Simulation summary

We ran LDA on ordered Si0.5Ge0.25Sn0.25(100) surface (Pmma) (H-terminated 6.0 Å slab) and found that its distance between the film's outermost nuclei other than H is 4.259 Å and its shortest distance between two atoms other than H is 2.338 Å.

When Mg substituting for In in In2GaP3 (Imm2) (1 out of 10) is calculated with r²SCAN, the lattice constant a is 4.036 Å, the lattice constant b is 12.18 Å, the lattice constant c is 5.783 Å, the mean distance from the doped site to its 4 nearest neighbours is 2.516 Å and the change in volume per atom is -0.463 %.

We ran SevenNet-l3i5 (machine-learned potential) on Mg2CdZn3O6 (R3) and found that its shear modulus (Hill average) is 36.91 GPa, its Young's modulus (Hill average) is 100.0 GPa, its highest zone-centre vibration of the computed cell is 556.5 cm⁻¹, its energy of mixing from MgZnO2 and CdZnO2 in the P3m1 structure is -3.943 meV/atom, its Poisson's ratio (Hill average) is 0.355 and its longitudinal speed of sound in a polycrystal is 5.838 km/s.

We ran GGA-PBEsol on Sc2InGaN4(110) surface (P4/mmm) (t_film = 9.0 Å) and found that its calculated smallest direct gap is 0.350 eV.

We ran PBEsol+U on a (100)-oriented surface of sodium lanthanum titanate (NaLaTi2O6) (I-42m) (t_film = 5.5 Å) and found that its electron affinity is 2.05 eV.

When AuSn2(001) surface (I4/mmm) (t_film = 6.5 Å) is calculated with GGA-PBEsol, the surface energy is 0.36 J/m².

In the lab, CaO (Fm-3m) shows an electron affinity of 0.8 eV (approximate). When rocksalt quicklime(110) surface (t_film = 3.4 Å) is calculated with PBE0@PBE, the electron affinity is 1.01 eV.

When In3P2Sb (P3m1) is calculated with GGA-PBEsol, the lattice constant a is 4.304 Å and the lattice constant c is 10.60 Å.

We ran r²SCAN on Zr substituting for Ta in TiTaNb2N4 (P3m1) (1 out of 4) and found that its lattice constant a is 2.972 Å, its lattice constant c is 10.92 Å, its mean distance from the doped site to its 6 nearest neighbours is 2.243 Å and its change in volume per atom is 0.806 %.

We ran GGA-PBEsol on S substituting for Bi in Ca3TiCBi2 (P-6m2) (1 out of 8) (remark: doubtful: it includes the strain energy of another functional's geometry) and found that its substitution energy is -1.47 eV.

When the (010) surface of TiIrSi2 (P21/m) (4.0 Å film) is calculated with GGA-PBE, the work function is 4.75 eV.

We ran MACE-MPA-0 (machine-learned potential) on CdHgZnTe3 (Cm) (remark: without LO-TO splitting) and found that its top optical phonon is 159 cm⁻¹.